Simulation summary

DFT-r2SCAN gives a (332)-oriented surface of La3Ni4Ga4 (#217) a γ_surf of 1.3 J m-2.

DFT-r2SCAN gives a (221)-oriented surface of YPd4Si2 (#136) a γ_surf of 1.5 J m-2.

DFT-r2SCAN gives RuPt8 (#139) a magnetic moment of 0.6 μB per atom.

DFT-r2SCAN gives Ti2NbMo2 (I4/mmm) (remark: the magnetic order is undecided) a magnetic moment of 0.2 μB per atom.